DFT results

compound & space group & system & functional & remark & result \\
\hline
cubic Mg₆TiO₈ & Fm-3m, #225 & Sb replacing Mg, 1 in 24 & DFT-PBEsol & doubtful & total spin moment per cell 1 μB \\
rhombohedral In₃GaSe₄ & R3m, #160 & Sn replacing In (site 2 of 3), 1 in 12 & r2SCAN+rVV10 & doubtful: the moment doesn't fit the electron count, so bands are partly filled on this k-mesh & total spin moment per cell 0.703 μB; maximum site-projected spin moment 0.098 μB \\
tetragonal bismuth oxyselenide & I4/mmm, #139 & Fe replacing Bi, 1 in 10 & DFT (r2SCAN) & - & total spin moment per cell 5 μB; maximum site-projected spin moment 3.847 μB \\
cubic Sr₂AuSb & Fm-3m, #225 & neutral Au vacancy, 32-atom cell & DFT-PBEsol & doubtful & total spin moment per cell 0.345 μB; maximum site-projected spin moment 0.011 μB \\
orthorhombic Cu₃NbS₂Te₂ & Cmm2, #35 & I replacing Te, 1 in 8 & DFT (r2SCAN) & - & total spin moment per cell 1 μB; maximum site-projected spin moment 0.429 μB \\
monoclinic Na₂Ga₂O₂SSe & Pm, #6 & Pb replacing Na (4-fold site), 1 in 8 & DFT (LDA) & - & total spin moment per cell 0.987 μB; maximum site-projected spin moment 0.398 μB \\
cubic Mn₂CoAl & F-43m, #216 & Ga replacing Co, 1 in 8 & DFT (r2SCAN) & doubtful: the run may have ended in a false, metastable or unconverged electronic or spin state & total spin moment per cell 68 μB; maximum site-projected spin moment 3.847 μB \\
cubic Sr₂ZrMnO₆ & Fm-3m, #225 & K replacing Sr, 1 in 8 & optB86b-vdW+U & not the ground state; doubtful: the moment doesn't fit the electron count, so bands are partly filled on this k-mesh & total spin moment per cell 12.29 μB; maximum site-projected spin moment 2.938 μB \\